Simulation summary

| Compound | Symmetry | Functional | Result |
|---|---|---|---|
| monoclinic In<sub>3</sub>Sc<sub>2</sub>Zn<sub>3</sub> | Pm | DFT (r2SCAN) | scandium 3d density of states at the Fermi energy per eV per scandium atom 0.66; zinc 3d density of states at the Fermi energy per eV per zinc atom 0.008; indium 5s density of states at the Fermi energy per eV per indium atom 0.040; indium 5p density of states at the Fermi energy per eV per indium atom 0.23 |
| orthorhombic BaMgPdZn<sub>2</sub> | Imm2 | DFT (r2SCAN) | barium 5d density of states at the Fermi energy per eV per barium atom 0.79; palladium 4d density of states at the Fermi energy per eV per palladium atom 0.13; zinc 3d density of states at the Fermi energy per eV per zinc atom 0.006 |
| orthorhombic La<sub>5</sub>RuTe<sub>2</sub> | Pbam | r²SCAN+rVV10 | lanthanum 5d density of states at the Fermi energy per eV per lanthanum atom 0.75; lanthanum 4f density of states at the Fermi energy per eV per lanthanum atom 0.092; ruthenium 4d density of states at the Fermi energy per eV per ruthenium atom 0.24; tellurium 5s density of states at the Fermi energy per eV per tellurium atom 0.005; tellurium 5p density of states at the Fermi energy per eV per tellurium atom 0.065 |
| SrSnBi2 | P4/mmm | r²SCAN+rVV10 | strontium 4d density of states at the Fermi energy per eV per strontium atom 0.28; tin 5s density of states at the Fermi energy per eV per tin atom 0.094; tin 5p density of states at the Fermi energy per eV per tin atom 0.63; bismuth 6s density of states at the Fermi energy per eV per bismuth atom 0.043; bismuth 6p density of states at the Fermi energy per eV per bismuth atom 0.52 |
| Sr2Pd3Sn4Bi | P-4m2 | DFT (r2SCAN) | strontium 4d density of states at the Fermi energy per eV per strontium atom 0.32; palladium 4d density of states at the Fermi energy per eV per palladium atom 0.20; tin 5s density of states at the Fermi energy per eV per tin atom 0.062; tin 5p density of states at the Fermi energy per eV per tin atom 0.41; bismuth 6s density of states at the Fermi energy per eV per bismuth atom 0.064; bismuth 6p density of states at the Fermi energy per eV per bismuth atom 0.21 |
| orthorhombic Pd<sub>6</sub>Si<sub>6</sub>Sr | Ibam | DFT (r2SCAN) | strontium 4d density of states at the Fermi energy per eV per strontium atom 0.42; palladium 4d density of states at the Fermi energy per eV per palladium atom 0.18; silicon 3p density of states at the Fermi energy per eV per silicon atom 0.24 |
| hexagonal Pt<sub>2</sub>SbTe<sub>2</sub> | P6<sub>3</sub>/mmc | r²SCAN+rVV10 | platinum 5d density of states at the Fermi energy per eV per platinum atom 0.25; antimony 5s density of states at the Fermi energy per eV per antimony atom 0.027; antimony 5p density of states at the Fermi energy per eV per antimony atom 0.18; tellurium 5s density of states at the Fermi energy per eV per tellurium atom 0.017; tellurium 5p density of states at the Fermi energy per eV per tellurium atom 0.42 |
| orthorhombic Ga<sub>2</sub>In | Cmmm | DFT (r2SCAN) | indium 5s density of states at the Fermi energy per eV per indium atom 0.12; indium 5p density of states at the Fermi energy per eV per indium atom 0.25; gallium 4s density of states at the Fermi energy per eV per gallium atom 0.11; gallium 4p density of states at the Fermi energy per eV per gallium atom 0.28 |
| monoclinic As<sub>2</sub>AuBa<sub>6</sub>N | P2<sub>1</sub>/c | r²SCAN+rVV10 | barium 5d density of states at the Fermi energy per eV per barium atom 0.23; gold 5d density of states at the Fermi energy per eV per gold atom 0.011; arsenic 4s density of states at the Fermi energy per eV per arsenic atom 0.011; arsenic 4p density of states at the Fermi energy per eV per arsenic atom 0.041; nitrogen 2p density of states at the Fermi energy per eV per nitrogen atom 0.063 |
| tetragonal Au<sub>5</sub>La<sub>8</sub>Rh | I-4 | DFT (r2SCAN) | lanthanum 5d density of states at the Fermi energy per eV per lanthanum atom 1.54; lanthanum 4f density of states at the Fermi energy per eV per lanthanum atom 0.16; rhodium 4d density of states at the Fermi energy per eV per rhodium atom 0.24; gold 5d density of states at the Fermi energy per eV per gold atom 0.087 |
| orthorhombic InRh<sub>6</sub>Sc<sub>5</sub> | Immm | DFT (r2SCAN) | scandium 3d density of states at the Fermi energy per eV per scandium atom 0.19; rhodium 4d density of states at the Fermi energy per eV per rhodium atom 0.14; indium 5s density of states at the Fermi energy per eV per indium atom 0.021; indium 5p density of states at the Fermi energy per eV per indium atom 0.27 |
| BaRh2Cu | R3m | DFT (r2SCAN) | barium 5d density of states at the Fermi energy per eV per barium atom 0.13; rhodium 4d density of states at the Fermi energy per eV per rhodium atom 1.35; copper 3d density of states at the Fermi energy per eV per copper atom 0.21 |
| ThRhAl | P-62m | DFT (r2SCAN) | thorium 6d density of states at the Fermi energy per eV per thorium atom 0.60; thorium 5f density of states at the Fermi energy per eV per thorium atom 0.23; rhodium 4d density of states at the Fermi energy per eV per rhodium atom 0.26; aluminum 3p density of states at the Fermi energy per eV per aluminum atom 0.40 |
| MnCoAs2 | Pnnm | DFT (r2SCAN) | manganese 3d density of states at the Fermi energy per eV per manganese atom 0.26; cobalt 3d density of states at the Fermi energy per eV per cobalt atom 0.39; arsenic 4s density of states at the Fermi energy per eV per arsenic atom 0.044; arsenic 4p density of states at the Fermi energy per eV per arsenic atom 0.29 |
| rhombohedral AgAl<sub>2</sub>Au<sub>4</sub>Mn | R-3m | DFT (r2SCAN) | manganese 3d density of states at the Fermi energy per eV per manganese atom 0.47; silver 4d density of states at the Fermi energy per eV per silver atom 0.056; gold 5d density of states at the Fermi energy per eV per gold atom 0.077; aluminum 3p density of states at the Fermi energy per eV per aluminum atom 0.38 |
| tetragonal InMg<sub>2</sub>Rh<sub>4</sub>Sc | P4/mmm | DFT (r2SCAN) | scandium 3d density of states at the Fermi energy per eV per scandium atom 0.25; rhodium 4d density of states at the Fermi energy per eV per rhodium atom 0.42; indium 5s density of states at the Fermi energy per eV per indium atom 0.035; indium 5p density of states at the Fermi energy per eV per indium atom 0.33 |